{"formula": "β-Si3N4(0001) surface with 6.0 NH2/nm² and 6.0 NH/nm²", "case": "reaction B-N-H* + BCl3 → B-N-BCl2* + HCl (next cycle's ligand exchange; following N-H* + BCl3 → N-BCl2* + HCl and then N-BCl2* + NH3 → N-BCl(NH2)* + HCl and then N-BCl(NH2)* + NH3 → N-B(NH2)2* + HCl; the grafted B is bonded to one NH of the surface), 1.50 nm² cell", "xc": "transition-state theory on r²SCAN+rVV10", "remark": "this method missed its lab check on barriers; the products lie above the transition state", "log10(k/s⁻¹) from the adsorbed state at 100 °C": 9.9, "log10(k/s⁻¹) from the adsorbed state at 200 °C": 10.5, "log10(k/s⁻¹) from the adsorbed state at 300 °C": 10.9, "log10(k/s⁻¹) from the adsorbed state at 400 °C": 11.2}
{"formula": "gaseous BMe2(dmp)", "case": "name: (3-dimethylaminopropyl)dimethylborane", "xc": "binary-encounter-Bethe (BEB) theory on G0W0 levels//ωB97X-D3(BJ)", "remark": "not checked against measurements", "Maxwellian-averaged ionization rate coefficient at an electron temperature of 2 eV [m³/s]": 5.9e-16, "Maxwellian-averaged ionization rate coefficient at an electron temperature of 3 eV [m³/s]": 5e-15, "Maxwellian-averaged ionization rate coefficient at an electron temperature of 5 eV [m³/s]": 3.4e-14, "Maxwellian-averaged ionization rate coefficient at an electron temperature of 10 eV [m³/s]": 1.8e-13}
{"formula": "Nb4N3", "sg": "I4/mmm", "case": "Ta diffusion via vacancies, on Nb's site, paired with a vacancy of Nb", "xc": "RPBE on r²SCAN geometries", "remark": "not checked against measurements", "solute–vacancy binding energy (positive = attractive) [eV]": 0.08}
{"formula": "NH3 adsorbed on Mo(321) already carrying 7.2 Br adatoms per square nanometre", "case": "1.11 nm² cell", "xc": "r²SCAN+rVV10//rev-vdW-DF2", "remark": "the same calculation in rev-vdW-DF2 missed its lab check on clean surfaces", "adsorption energy (negative values indicate binding) [eV]": -1.21, "shift in adsorption energy vs. the clean surface (positive if weaker) [eV]": 0.08}